1. HfZrS4 in C2/m, (100) in-plane biaxial strain of +1%, no out-of-plane cell relaxation: PET-OMat-S+D3(BJ) (machine-learned potential) elastic strain energy 2.164 meV atom⁻¹, mean biaxial stress (tension positive) 1.601 GPa
2. TiTaAl2 in P3m1, under biaxial strain of -2.4% in the (0001) plane: GGA-PBE elastic strain energy 17.13 meV atom⁻¹, mean biaxial stress (tension positive) -6.538 GPa
3. TiNb in Cmmm, (010) in-plane biaxial strain of +3%, no out-of-plane cell relaxation: PET-MAD-S 1.6 (machine-learned potential) (remark: doubtful: it relaxed to a cell whose proportions differ from the given one's by over 8%) elastic strain energy 24.13 meV atom⁻¹, mean biaxial stress (tension positive) 7.089 GPa
4. Al2PAs in P3m1, under biaxial strain of +3% in the (0001) plane: GGA-PBE elastic strain energy 19.82 meV atom⁻¹, mean biaxial stress (tension positive) 4.599 GPa
5. zinc-blende BP in F-43m, +1.5% biaxial strain in the (001) plane: PET-OMat-S (machine-learned potential) elastic strain energy 5.509 meV atom⁻¹, mean biaxial stress (tension positive) 4.967 GPa
6. Co3NiSi4 in R3, +2% biaxial strain in the (11-20) plane, other dimensions held: PET-OMAD-S (machine-learned potential) elastic strain energy 12.97 meV atom⁻¹, mean biaxial stress (tension positive) 9.251 GPa
7. ZrTi3Si4 in Pm, -1% biaxial strain in the (001) plane: PET-MAD-S 1.6 (machine-learned potential) elastic strain energy 2.728 meV atom⁻¹, mean biaxial stress (tension positive) -2.832 GPa
8. W2Co2CuAl3 in Pmmm, under biaxial strain of -0.75% in the (100) plane: PET-OMat-S (machine-learned potential) (remark: doubtful: it relaxed to a cell whose proportions differ from the given one's by over 8%) elastic strain energy 0.377 meV atom⁻¹, mean biaxial stress (tension positive) -0.654 GPa